Calculated properties

Compound	Symmetry	Case	Method	Result
TiTa4VC4	C2/m	+2% (001) biaxial strain	DFT-LDA	N(E) within ~0.2 eV of E_F 0.284 states/eV per atom
Rh3Pb2S2	R-3m	+2% biaxial (0001) strain at constant perpendicular cell length	DFT (PBEsol)	N(E) within ~0.2 eV of E_F 0.581 states/eV per atom; ΔE vs. the undeformed cell 10.72 meV/atom; average in-plane stress (σ_xx + σ_yy)/2 (tensile > 0) 4.386 GPa